Simulation summary

## low-cristobalite SiO2 (101) facet carrying trimethylsilyloxy groups at 2.4/nm² and OH at 2.4/nm², C atom (in a molecule with no bond to the surface; bonded to 3 H and C; one of 4 alike) of intact adsorbed Hf(NEtMe)4, adsorbed at a surface density of 0.61 × 10¹⁴ per cm²
r²SCAN on r²SCAN+rVV10 geometries results
remark: one of several forms of this termination
Bader charge on C in the ground state: 0.01 e
q_Bader(C) with the core hole (hole charge included): -1.13 e
Bader electrons gained by the adsorbate upon core-hole creation (overestimates the charge transfer): 0.04
initial-state ΔBE(C 1s) range across like atoms (max − min): 0.08 eV

## Ta2N in P-31m, K on Ta's site, rich limits set by the pure elements or spontaneous vacancies, ignoring other compounds
optB86b-vdW on r²SCAN geometries results
remark: not checked against measurements
solution energy of K under Ta-rich conditions, relative to bulk K: 5.09 eV
solution energy of K under N-rich conditions, relative to bulk K: 3.54 eV

## zinc-blende InP in No. 216, Rh incorporated on the In sublattice, most favourable atomic arrangement for each defect charge
HSE06 results
remark: the spin is unsure
CTL (0/-1) referenced to the valence band edge, cell volume changed hydrostatically by -1.5%: 0.802 eV
CTL (0/-1) referenced to the valence band edge, cell volume changed hydrostatically by +1.5%: 0.772 eV
charge transition level ε(0/-1) relative to the VBM at -2% biaxial strain in the (001) plane, most favorable defect orientation: 0.803 eV
charge transition level ε(0/-1) relative to the VBM at +2% biaxial strain in the (001) plane, most favorable defect orientation: 0.769 eV
thermodynamic transition level (0/-1) relative to the valence band maximum, uniaxial stress along [110] giving -1% strain, energetically preferred orientation: 0.779 eV
thermodynamic transition level (0/-1) relative to the valence band maximum, uniaxial stress along [110] giving +1% strain, energetically preferred orientation: 0.783 eV

## thermal ALD of Ru on Ru(10-11) from Ru(acac)2(CO)2, then HCOOH, doses: 10 Pa for 2 s then 100 Pa for 10 s, with 5 s purges, acac: acetylacetonate
a mean-field microkinetic model on optB88-vdW//rev-vdW-DF2 (worse than guessing on published processes) results
remark: this model missed its lab check; the precursor already loosens a ligand as it lands; the model has no sink for the precursor's carbon, so any that stays limits growth; no growth of Ru, with solid C favoured; that may be false, as this functional puts deposition too far uphill
net GPC (Ru, 100 °C): 0.00 atoms/nm²
net GPC (Ru, 200 °C): 0.00 atoms/nm²

## beta-Ga2O3 in C2/m, Fe on Ga's site next to Zn on Ga's site, charge +1, spin 3/2, on the Ga site with 4 O at a mean 1.84 Å and the Ga site with 6 O at a mean 2.00 Å, about C1 symmetry, nucleus: Ga with 6 O at 1.91 to 2.16 Å, 3.09 Å from the atom with the most spin
PBEsol on HSE06 geometries results
remark: the ground state is unsure
integrated spin magnetization in the atom's Voronoi volume: 0.009 electrons

## α-Al2O3 in R-3c, interstitial Mo, charge +2, spin 1, about S6 symmetry, nucleus: Al with 6 O at 1.81 to 2.03 Å, 2.88 Å from the atom with the most spin, mean of 6 alike
DD-PBE0 on HSE06 geometries results
²⁷Al CQ: -2.50 MHz
integrated spin magnetization in the atom's Voronoi volume: 0.004 electrons

## V_N + 2H defect close to the interface of Si3N4 on the polar faces of Al0.25Ga0.75N, in the Al0.25Ga0.75N layer, 1.4 Å from its metal-polar (0001) boundary with Si3N4 (interface 1)
HSE06 results
remark: one site in one model; its depth differs with its charge
integrated spin density in charge state 0: 1 μB
max. Hirshfeld spin per atom (Ga, q = 0): 0.20 μB

## ferroelectric Pca2_1 Hf0.5Zr0.5O2(001) film sandwiched between O-terminated IrO2(100) electrodes under short-circuit conditions, 8 cation planes thick, ordered alloy, rutile IrO2 strained to fit the film, abrupt single-domain model, polarization counted from cubic fluorite, with 1/2 N added for each outermost cation at its top interface, polarized away from the top interface
spin-polarized r²SCAN+rVV10 on geometries relaxed without spin results
remark: the same calculation in HSE06 missed its lab check; an electrode reconstructed
φBn at the interface where P points from the electrode into the film: 2.96 eV
n-type Schottky barrier with polarisation pointing towards the interface: 1.59 eV
EF − EV at the interface that the polarisation points away from: 1.60 eV
hole SBH at the interface on the head side of the polarization vector: 2.98 eV

## clean GaN(10-10), surface Ga atom (bonded to 3 N, and to N of the adsorbate; level with the adsorbate-free surface's top heavy atom; Ga-N 1.86 to 2.00 Å, Ga-adsorbate N 2.15 Å) beside the adsorbed product of the step NH3 → NH2* + H* (NH3 dissociates at a bond to H), adsorbed at a surface density of 1.01 × 10¹⁴ per cm²
r²SCAN on r²SCAN+rVV10 geometries results
remark: the product may have lower forms
Bader charge on Ga in the ground state: 1.60 e
q_Bader(Ga) with the core hole (hole charge included): 1.88 e

## monoclinic ZrO2 in P21/c, C on O's site next to C on O's site, charge -1, spin 1/2, on the O site with 4 Zr at a mean 2.21 Å and the O site with 3 Zr at a mean 2.09 Å, about C1 symmetry, nucleus: C with 1 C at 1.44 Å and 4 Zr at 2.14 to 2.41 Å, part of the defect, 1.44 Å from the atom with the most spin
r²SCAN on HSE06 geometries results
remark: this charge is never the stable one; in a test radical the isotropic part was over 25% off the all-electron value
carbon-13 contact hyperfine coupling: 5.35 MHz
axial component b of the carbon-13 hyperfine tensor (A∥ = a + 2b): 14.8 MHz

## bare Si(100), with buckled dimers (p(2×2)), one impact of a neutral 50 eV Kr atom, incident along the normal, aimed at a point 0.1 Å from the highest Si atom, on a line that passes 0.10 Å from Si at the top and 1.82 Å from Si 1.4 Å below the top, slab at 0 K
r²SCAN+rVV10 on r²SCAN geometries results
remark: not checked against measurements; the slab is thin for this impact; not converged with the k-mesh; one trajectory, not a mean
net reaction energy of the Kr impact, relaxed slab with Kr and all ejecta at rest, against the untouched slab and free projectile: 12.49 eV

## F-43m 3C-SiC with O impurities filling 3.12% of the Si sites (N_O = 1.5×10²¹ cm⁻³), ordered uncharged dopants of point symmetry mm2, r2SCAN-optimized lattice of the undoped material, spin-orbit effects ignored
LAK on r²SCAN geometries results
remark: not checked against measurements
EV(doped) − EV(undoped) with the host cores aligned: 0.012 eV
retained spectral weight at the valence band maximum (VBM): 87 %
O-projected weight of the valence-band edge: 4.9 %
VBM exchange splitting ΔEex (minority − majority): 0.042 eV
EC(doped) − EC(undoped) with the host cores aligned: 0.188 eV
Bloch spectral weight of the CB edge: 91 %

## aqueous conversion of [Y(C3H2O4)2(H2O)5]⁻ (square antiprismatic, singlet, ligand bound by 3 carboxyl O) to [Y(C3H2O4)2(H2O)6]⁻ (dodecahedral, singlet, ligand bound by 2 carboxyl O), balanced by liquid water; ligand, in any protonation state: malonate
PBE0-D3(BJ)/SMD//B3LYP-D4 with no outer waters results
remark: not checked against measurements
Gibbs energy change under standard-state conditions at 25 °C: 19.9 kJ/mol

## 2D HfOF2 (monolayer, NbOI2 prototype), relaxed from a polar initial structure
r²SCAN+rVV10 results
remark: not checked against measurements; it has no polar well; another form is lower than the polar one
height difference h between the uppermost and lowermost atomic planes: 2.56 Å

## hydroxylated (001) surface of monoclinic HfO2 with 7.6 bridging OH groups per nm², O atom (bonded to H and C, and to Hf of the surface; donating an H bond to O) of intact adsorbed EtOH, adsorbed at a surface density of 0.95 × 10¹⁴ per cm²
r²SCAN+rVV10 results
O-H bond distance: 0.99 Å
O-C bond distance: 1.45 Å
O–Hf bond length to the surface: 2.35 Å
H···A contact length of the donated hydrogen bond (A = O): 1.90 Å
height z (z = 0 at the top heavy atom of the adsorbate-free surface): 0.8 Å

## Al(CH3)3* → Al(CH3)2* + CH3* on Br-precovered, Al-terminated Al3Ta(110) (7.2 Br/nm²), slab area 1.4 × 10⁻¹⁴ cm² per cell
optB88-vdW//rev-vdW-DF2 results
remark: the same calculation in rev-vdW-DF2 missed its lab check on clean surfaces' barriers; the surface itself rearranges; the layer rearranges into a lower form than its reference; the layer has a lower arrangement that the search missed; counts from the reactant's rearranged layer; may include a further rebuilding of the surface
Ea from the adsorbed reactant: 0.48 eV